Calculated properties

optB86b-vdW on r2SCAN geometries run on hexagonal WC (tungsten monocarbide) (space group P6̄m2), Ru impurity, element-rich limits at μ_i = μ_i(pure element) or where a vacancy formation energy reaches zero, other compounds neglected (remark: the same calculation in r2SCAN missed its lab check; this route is in doubt) finished: W-rich equilibrium activation enthalpy of diffusion via V_C, with its most stable site as the zero of energy = 10.48 eV, C-rich equilibrium activation enthalpy of diffusion via V_C, with its most stable site as the zero of energy = 11.96 eV
PBEsol on r2SCAN geometries run on hexagonal MoC (molybdenum monocarbide) (space group P6̄m2), Ru impurity, element-rich limits at μ_i = μ_i(pure element) or where a vacancy formation energy reaches zero, other compounds neglected (remark: the same calculation in r2SCAN missed its lab check; may not be converged with the cell's size; this route is in doubt) finished: Mo-rich equilibrium activation enthalpy of diffusion via V_C, with its most stable site as the zero of energy = 8.95 eV, C-rich equilibrium activation enthalpy of diffusion via V_C, with its most stable site as the zero of energy = 10.30 eV
RPBE on r2SCAN geometries run on TiC (space group Fm-3m), dissolved Ni, rich limits set by the pure elements or spontaneous vacancies, ignoring other compounds (remark: the same calculation in r2SCAN missed its lab check) finished: Ti-rich equilibrium activation enthalpy of diffusion via V_C, with its most stable site as the zero of energy = 1.92 eV, C-rich equilibrium activation enthalpy of diffusion via V_C, with its most stable site as the zero of energy = 2.90 eV